Simulation summary

We ran r²SCAN on GaIn7P6Sb2 (#8) and found that its cell parameter a is 8.520 Å, its unit cell dimension b is 8.501 Å and its c-axis length is 11.97 Å.
We ran rVV10 on a N dopant on an O site (site 1 of 3) in Bi2RuCaO8 (#10) (site fraction 1/16) and found that its density of electronic states g(E) within roughly 0.4 eV on either side of the Fermi level is 0.465 states/eV per atom.
We ran SevenNet-l3i5+D3(BJ) (machine-learned potential) on a neutral N vacancy in TiYNO2 (#24) (relative to the pure elements, supercell of 40 atoms) and found that its energy of formation is 3.34 eV.
When Zr2Zn3Ga3 (Pmmm) is calculated with r²SCAN, the cell parameter a is 3.999 Å, the unit cell dimension b is 4.036 Å and the c-axis length is 8.144 Å.
When Al2Ga2Mn3 (#12) is calculated with HISS, the total magnetic moment per atom is 1.53 μB/atom.
We ran PBEsol on a (100)-oriented surface of TiTa3C4 (#139) (11.0 Å slab) and found that its density of electronic states g(E) within roughly 0.2 eV on either side of the Fermi level is 0.411 states/eV per atom.
When a neutral W vacancy (site 3 of 3) in W3Si5C8 (#8) (relative to the pure elements, supercell of 32 atoms) is calculated with optB86b-vdW (remark: doubtful: it includes the strain energy of another functional's geometry), the energy of formation is 1.36 eV.
We ran r2SCAN+rVV10 on TiAl3-type Pd3In (I4/mmm) (remark: doubtful: the average over energy may be far from the value at the Fermi level itself, and can even change the other way) and found that its density of electronic states g(E) within roughly 0.4 eV on either side of the Fermi level is 0.486 states/eV per atom.